Computed values

Q: What does PET-MAD-S 1.6 (machine-learned potential) give for calcite CaCO3 (R-3c) (+1.5% biaxial strain in the (10-10) plane)?
A: The E_strain is 2.193 meV/atom and the average in-plane stress (σxx + σyy)/2 (tensile > 0) is 1.842 GPa.

Task: estimate the PBEsol result for baddeleyite-type TiO2 (P21/c) (+4.5% shear strain between [100] and [010]).
Answer: E_strain 7.914 meV/atom and shear stress σs 5.854 GPa